First-principles data

dried amorphous SiO2 surface exposing strained Si sites (free OH density 1.4 nm⁻²), reaction [C6H5N]H* + MoO2Cl2 → [C6H5N]MoO2Cl* + HCl at a full inhibitor layer of aniline (bound by aniline → C6H6N* + H*; 1.4 per nm²), 1.45 nm² cell; r2SCAN+rVV10 (remark: one patch of a glass that a learned potential made; the slab has a lower form); interatomic distance between the reacting hydrogen and chlorine atoms at the transition state 1.51 Å; interatomic distance between the reacting molybdenum and nitrogen atoms at the transition state 2.07 Å; interatomic distance between the reacting nitrogen and hydrogen atoms at the transition state 1.38 Å; interatomic distance between the reacting molybdenum and chlorine atoms at the transition state 3.45 Å
non-crystalline Al2O3 with 7.2 surface OH groups per square nanometer, reaction O-H* + MoCl5 → O-MoCl4* + HCl at a full inhibitor layer of (dimethylamino)trimethylsilane (bound by SiMe3(NMe2) + H* → SiC3H9* + C2H7N; 2.7 per nm²), less one molecule per cell,, 1.11 nm² cell; r2SCAN+rVV10 (remark: one patch of a glass that a learned potential made; the slab has a lower form); interatomic distance between the reacting hydrogen and chlorine atoms at the transition state 1.46 Å; interatomic distance between the reacting molybdenum and oxygen atoms at the transition state 1.73 Å; interatomic distance between the reacting oxygen and hydrogen atoms at the transition state 1.32 Å; interatomic distance between the reacting molybdenum and chlorine atoms at the transition state 3.82 Å